Calculated properties

We ran DFT-PBEsol on an ordered alloy with Si on 1 of 8 N sites in GaN in P63mc (wurtzite structure, neutral Ga8N7Si cell of symmetry P3m1) and found that its lattice constant a_avg expressed for the parent unit cell is 3.266 angstrom and its average lattice constant ⟨c⟩ in terms of the host cell is 5.412 angstrom. When N atom adsorption on the (0001) surface of Ru in P63/mmc (unreconstructed, with the B step (close-packed, with a triangular microfacet), on the vicinal (01-19) surface with terraces 10.5 Å wide on average, between A and B steps in turn, one N per 8.1 Å of step, with N at the step, in an fcc hollow, bonded to 2 Ru of the step's edge and 1 Ru of the terrace) is calculated with DFT-PBEsol, the vertical distance above the unrelaxed step edge is 1.17 angstrom, the lateral position relative to the bulk-terminated step edge (lower-terrace side positive) is -0.60 angstrom and the nearest N–Ru separation is 1.90 angstrom.